First-principles data

| crystal | space group | system | method | remark | result |
|---|---|---|---|---|---|
| Ni3Si | Pm-3m | O trapped at a vacancy of Ni, O next to 1 Si and 2 Ni | r2SCAN | - | energy quantum of the softest of the three localised oxygen vibrations with the host held fixed 35 meV; O vibrational energy ħω (middle of three modes, frozen host lattice) 48 meV; vibrational quantum hν of O in a rigid host (stiffest of three modes) 71 meV |
| titanium monosilicide | Pnma | oxygen diffusing interstitially, highest saddle point on the [010] migration path, O adjacent to 1 Si and 2 Ti | r2SCAN | - | ħω of O (softer of two modes perpendicular to the path, fixed host) 67 meV; higher vibrational energy ħω of O perpendicular to the migration path (host atoms fixed) 95 meV |
| rhodium silicide | Pnma | O bound to the Rh vacancy, O coordinated by 3 Si | r2SCAN | - | energy quantum of the softest of the three localised oxygen vibrations with the host held fixed 51 meV; O vibrational energy ħω (middle of three modes, frozen host lattice) 65 meV; vibrational quantum hν of O in a rigid host (stiffest of three modes) 73 meV |
| TiAl | P4/mmm | O migration by the interstitial mechanism, at the highest saddle for diffusion in three dimensions, O next to 2 Al and 2 Ti | r2SCAN | run without spin, though r2SCAN would give the crystal moments | ħω of O (softer of two modes perpendicular to the path, fixed host) 50 meV; higher vibrational energy ħω of O perpendicular to the migration path (host atoms fixed) 84 meV |